Simulation summary

isolated slab with 8 metal-atom layers built from bulk ferroelectric Pca21 ZrO2 in the (110) orientation, polar along c, each face carrying 3 NH in place of 3 O per 37 Å² / r²SCAN+rVV10 (remark: not checked against measurements; sensitive to the arrangement of H) / effective coordination number (ECoN) of cation layer 7 from the higher-vacuum-level surface: 5.9 / effective coordination number (ECoN) of cation layer 8 from the higher-vacuum-level surface: 5.4
a free-standing (100) film of 8 cation layers cut from tetragonal (P42/nmc) HfO2, indexed on a 3.6 × 3.6 × 5.2 Å cell, with 1 H2O taken up on each face per 37 Å² cell / r²SCAN+rVV10 (remark: not checked against measurements; it may have no barrier to the lower form; sensitive to the arrangement of H; only metastable) / effective coordination number (ECoN) of cation layer 7 from the higher-vacuum-level surface: 7.0 / effective coordination number (ECoN) of cation layer 8 from the higher-vacuum-level surface: 5.9
m-Hf0.5Zr0.5O2 (110) slab in vacuum (P21/c, 8 cation layers), clean (2×1) slab, Hf planes alternating with Zr planes / r²SCAN+rVV10 (remark: not checked against measurements) / effective coordination number (ECoN) of cation layer 7 from the higher-vacuum-level surface: 6.5 / effective coordination number (ECoN) of cation layer 8 from the higher-vacuum-level surface: 5.3
free-standing rs-MgO(210) (bulk space group Fm-3m, thickness of 19 cation layers), no adsorbates / r²SCAN+rVV10 (remark: not checked against measurements) / effective co-ordination number of cation layer 7, counting inwards from each face and averaging the two: 6.0 / effective co-ordination number of cation layer 8, counting inwards from each face and averaging the two: 6.0 / effective co-ordination number of cation layer 9, counting inwards from each face and averaging the two: 6.0 / effective co-ordination number of cation layer 10, counting inwards from each face and averaging the two: 6.0